rev-vdW-DF2 gives Ir in place of one Si atom in the top plane of the Si-terminated TaSi2(10-12) surface (Ir relaxes off the site) a height of Ir above the clean surface's top atoms of 0.06 Å, a displacement of Ir from the lattice site of 1.38 Å, a distance from Ir to the nearest Si of 2.29 Å, a distance from Ir to the nearest Ta of 2.60 Å, a Bader charge of Ir of -1.49 e and a largest displacement of a host atom of 0.37 Å. HSE06 on r2SCAN+rVV10 geometries gives an α-In2Se3-type monolayer of AlGaTe3 (Te-Al-Te-Ga-Te from the bottom) (the polar form is the one with its fourfold metal below, in the reversed form with its fourfold metal above, on the polar form's lattice) (remark: not checked against measurements; the polar form is unstable) an energy relative to the polar form of -391.90 meV per 5-atom cell and an electrostatic potential step (vacuum above minus below) of 1.314 V. DFT (r2SCAN) predicts that S on N's site next to interstitial H in wurtzite GaN (P63mc) (net spin 1 μB at charge +1 and 0 μB at charge 0, in a metastable form at charge +1) (remark: one charge is never the lowest (negative U); the pair isn't bound at some charges; such values missed their lab check) has a relaxation energy (charge +1, from the geometry of charge 0) of 0.66 eV, a Huang Rhys factor (charge +1, from the geometry of charge 0) of 16, an effective phonon energy (charge +1, along the +1/0 configuration coordinate) of 37 meV, a relaxation energy (charge 0, from the geometry of charge +1) of 0.92 eV, a Huang Rhys factor (charge 0, from the geometry of charge +1) of 18 and an effective phonon energy (charge 0, along the +1/0 configuration coordinate) of 48 meV. LAK on r2SCAN+rVV10 geometries predicts that 2H-phase WSe₂ (P63/mmc) with 6.25% substitution of S for Se (dopant density 2.0×10²¹ cm⁻³) (layered bulk crystal, periodic neutral dopants, pristine r2SCAN+rVV10 cell, no SOC) (remark: not checked against measurements) has a shift of the valence band edge on doping (aligned at the host's cores) of 0.016 eV, a spectral weight kept by the valence band edge of 100 %, a share of the valence band edge on S of 2.3 %, a shift of the conduction band edge on doping (aligned at the host's cores) of 0.013 eV, a spectral weight kept by the conduction band edge of 97 % and a share of the conduction band edge on S of 1.4 %.